monoclinic BiNa<sub>2</sub>SbS<sub>4</sub> (P2/m) / r2SCAN shifted to the HSE06 gap + spin-orbit coupling / refractive index along c* at a wavelength of 589 nm 3.23 / refractive index at 589 nm for light polarized along b 4.00 / refractive index n along [100] at λ = 589 nm 4.05
rhombohedral MnKP<sub>3</sub>O<sub>9</sub> (R3) / r2SCAN+U shifted to the HSE06 gap / refractive index for 589 nm light polarised normal to the c axis 1.53 / n<sub>c</sub>(589 nm) 1.51
Ca2B2O5 (P21/c) / r2SCAN shifted to the HSE06 gap / refractive index at 589 nm in a direction 13° from the a axis 1.62 / refractive index at 589 nm for light polarized along b 1.67 / 589 nm refractive index for polarization 16° off the c-axis 1.68
K2PmPuTe4 (P2/m) / r2SCAN+rVV10 shifted to the HSE06 gap / refractive index along c* at a wavelength of 589 nm 2.47 / refractive index at 589 nm for light polarized along b 2.86 / refractive index n along [100] at λ = 589 nm 2.90
tetragonal TiHfCrO<sub>6</sub> (P4<sub>2</sub>nm) / r2SCAN+U shifted to the HSE06 gap / refractive index for 589 nm light polarised normal to the c axis 3.12 / n<sub>c</sub>(589 nm) 2.79
rhombohedral Ag<sub>6</sub>Se<sub>2</sub>ClF (R3) / r2SCAN shifted to the HSE06 gap / refractive index for 589 nm light polarised normal to the c axis 2.98 / n<sub>c</sub>(589 nm) 3.47
monoclinic Pb<sub>2</sub>Cd<sub>3</sub>Se<sub>4</sub>O<sub>12</sub>I<sub>2</sub> (P2/c) / r2SCAN shifted to the HSE06 gap / 589 nm refractive index for polarization 54° off the c-axis 2.02 / refractive index at 589 nm in a direction 26° from the a axis 2.13 / refractive index at 589 nm for light polarized along b 2.15
orthorhombic AgCsSe (Cmcm) / r2SCAN+rVV10 shifted to the HSE06 gap / refractive index n along [100] at λ = 589 nm 1.93 / refractive index at 589 nm for light polarized along b 2.29 / n<sub>c</sub>(589 nm) 2.40